r2SCAN+U predicts that Ag$_3$PuBr$_7$ (Cm) has an E_above_hull of 64 meV atom⁻¹ and a crystal density of 4.91 g/cm^3. r2SCAN+U+rVV10 gives FePdBr$_7$ (Pc) a heat of formation of -0.35 eV/atom. r2SCAN gives Ti2Ru (I4/mmm) a Drude plasma frequency of 4.49 eV, an RMS Fermi velocity of 3.54 ×10⁵ m/s, a resistivity–mean free path product (ρλ) of 9.31 ×10⁻¹⁶ Ω m², a smallest principal plasma frequency of 2.95 eV, a maximum plasma energy ħω_p of 5.09 eV and a ρλ along the most favorable axis of 7.31 ×10⁻¹⁶ Ω m². r2SCAN predicts that Pd$_4$Pt$_4$Bi (I4/mmm) has a Pd 4d PDOS at E$_F$ (states/eV/Pd atom) of 0.75, a Pt 5d PDOS at E$_F$ (states/eV/Pt atom) of 1.15, a Bi 6s PDOS at E$_F$ (states/eV/Bi atom) of 0.16 and a Bi 6p PDOS at E$_F$ (states/eV/Bi atom) of 0.17. r2SCAN predicts that Sc6O5N (C2/m) has an elastic constant C$_{44}$ of 143 GPa, an elastic constant C$_{55}$ of 141 GPa, an elastic constant C$_{66}$ of 122 GPa, an elastic constant C$_{15}$ of -26.6 GPa, an elastic constant C$_{25}$ of 25.7 GPa and an elastic constant C$_{35}$ of 0.7 GPa. r2SCAN predicts that LaRh$_2$SbAs (P4/nmm) has an As 4p PDOS at E$_F$ (states/eV/As atom) of 0.20. HSE06 gives CaPaV2O8 (I-4m2) a size of the largest magnetic moment inside any vanadium atomic sphere of 0.68 μ_B. r2SCAN+rVV10 gives Ba(SCN)Cl·H$_2$O (Pnma) a heat of formation of -1.24 eV/atom.